Ge dangling bond back-bonded to three O atoms near the GeO2/Ge(001) interface, 3.7 Å into the amorphous GeO2 from interface 2, total charge 0, reaction: Ge-H + NH3 → Ge-NH2 + H2
functional: HISS + transition-state theory with a kT/h prefactor
remark: one path at one site in one model; the bonds that change differ from those named; not checked against measurements
log10 of the zero-point-corrected forward rate per second (at 125 °C): -2.8
log10 of the zero-point-corrected forward rate per second (at 400 °C): 3.8

•Ge≡Si3 dangling-bond center close to the SiO2/relaxed Si0.75Ge0.25(001) interface, 0.5 Å into the Si0.75Ge0.25 from interface 2, total charge 0, reaction: Ge• + HCl → Ge-Cl + H
functional: RPBE + transition-state theory with a kT/h prefactor
remark: one path at one site in one model; the released atom ends up bonded, not free; not checked against measurements
log10 of the zero-point-corrected forward rate per second (at 125 °C): 2.8
log10 of the zero-point-corrected forward rate per second (at 400 °C): 7.1
log10 of the zero-point-corrected reverse rate per second (at 125 °C): 4.3
log10 of the zero-point-corrected reverse rate per second (at 400 °C): 8.0

In dangling bond (back-bonded to two P and one O) near the Al2O3/In-terminated InP(001) interface, 0.4 Å into the InP from interface 2, the lower cation-terminated (001) face of InP against Al2O3, total charge 0, reaction: In-H + H′2 → In-H′ + HH′
functional: r2SCAN + transition-state theory with a kT/h prefactor
remark: one path at one site in one model; not checked against measurements
log10 of the zero-point-corrected forward rate per second (at 125 °C): 5.1
log10 of the zero-point-corrected forward rate per second (at 400 °C): 8.6

a regular Hf-O bond near the interface of monoclinic HfO2(001) on amorphous SiO2, 0.3 Å into the monoclinic HfO2 from interface 1, total charge 0, reaction: Hf-O + H2S → Hf-SH + H-O
functional: r2SCAN + transition-state theory with a kT/h prefactor
remark: one path at one site in one model; not checked against measurements
log10 of the zero-point-corrected forward rate per second (at 125 °C): 5.5
log10 of the zero-point-corrected forward rate per second (at 400 °C): 8.7
log10 of the zero-point-corrected reverse rate per second (at 125 °C): 9.1
log10 of the zero-point-corrected reverse rate per second (at 400 °C): 10.9

unsaturated bond on a Si atom bonded to three other Si atoms, close to the interface of HfO2 on Si(001), 0.7 Å into the Si from interface 2, the lower (001) face of Si against HfO2, total charge 0, reaction: Si-Cl + H2O → Si-OH + HCl
functional: HISS + transition-state theory with a kT/h prefactor
remark: one path at one site in one model; an end point may not be fully relaxed; not checked against measurements
log10 of the zero-point-corrected forward rate per second (at 125 °C): 0.5
log10 of the zero-point-corrected forward rate per second (at 400 °C): 5.8

near-interface O vacancy in Si4O5N2/Si(001), 1.9 Å into the amorphous Si4O5N2 from interface 1, total charge 0, reaction: Si-Si + HF → Si-F + H-Si
functional: HISS + transition-state theory with a kT/h prefactor
remark: one path at one site in one model; not checked against measurements
log10 of the zero-point-corrected forward rate per second (at 125 °C): 4.1
log10 of the zero-point-corrected forward rate per second (at 400 °C): 7.9
log10 of the zero-point-corrected reverse rate per second (at 125 °C): -16.7
log10 of the zero-point-corrected reverse rate per second (at 400 °C): -4.3